Calculated properties

crystal; space group; system; method; calculated energy band gap [eV]; lab value
AsFeS; P21/c, no. 14; -3% biaxial strain in the (100) plane, other dimensions held; DFT-PBEsol; 0.8; unstrained AsFeS (P21/c): band gap 0.78 eV
KScHf2O6; Amm2; -; DFT-r2SCAN; 3.9; -
As6SbSn5; Cm, no. 8; +1% biaxial strain in the (100) plane, other dimensions held; PBE+D3(BJ); 0.0; -
Mo2Si8TaW; Pmmm, no. 47; +1.5% biaxial strain in the (100) plane, other dimensions held; SCAN; 0.0; -